Calculated properties

4H-SiC [P63mc], Pt on Si's site, 4H polytype, charge -1, spin 3/2, on the hexagonal site of Si, about C3v symmetry, nucleus: Si with 4 C at 1.87 to 1.89 Å, 6.19 Å from the atom with the most spin, mean of 3 alike; DD-PBE0 on HSE06 geometries (remark: the isotropic part lacks core polarization); ²⁹Si Fermi contact term: -2.44 MHz; anisotropic part b of the silicon-29 hyperfine interaction (where A∥ = a + 2b): -0.18 MHz
diamond cubic Si [Fd-3m], Ga on Si's site next to S on Si's site, charge 0, spin 1/2, about C3v symmetry, nucleus: Si with 4 Si at 2.36 to 2.37 Å, 5.88 Å from the atom with the most spin, mean of 6 alike; hybrid DFT (HSE06) (remark: probably depends on the cell's size; the isotropic part lacks core polarization); ²⁹Si Fermi contact term: -19.0 MHz; anisotropic part b of the silicon-29 hyperfine interaction (where A∥ = a + 2b): -0.52 MHz